| crystal | symmetry | case | functional | remark | result |
|---|---|---|---|---|---|
| BaSrZn2O2Te2 | P3m1, #156 | - | DFT (r2SCAN) | - | nearest-neighbour Zn–O distance 1.89 angstrom; nearest-neighbour Sr–O distance 2.52 angstrom; nearest-neighbour Ba–O distance 2.56 angstrom; nearest-neighbour Zn–Te distance 2.68 angstrom |
| RuO(SO4) | C2/c | - | r2SCAN and HSE06 | - | clamped-ion dielectric permittivity ε(∞) 9.14; lattice contribution to the static dielectric constant 13.0; refractive index (RI) 3.02; optical anisotropy Δn 2.596; R (below E_g) 0.253; high-frequency polarizability α_∞ 14.0 Å³ per formula unit |
| yttrium tin fluoride Y2SnF8 | C2/m, #12 | n-type carriers | HSE06 with spin–orbit coupling | - | Seebeck coefficient at 900 K and a carrier concentration of 1e+18 cm⁻³ -712 uV/K; Seebeck coefficient at 900 K and a carrier concentration of 1e+19 cm⁻³ -514 uV/K; Seebeck coefficient at 900 K and a carrier concentration of 1e+20 cm⁻³ -320 uV/K; Seebeck coefficient at 900 K and a carrier concentration of 1e+21 cm⁻³ -155 uV/K |
| magnesium nickel tungsten oxide Mg2NiWO6 | R3, #146 | - | r2SCAN+U | without LO-TO splitting | highest-frequency Γ mode without LO–TO splitting 816 cm^-1 |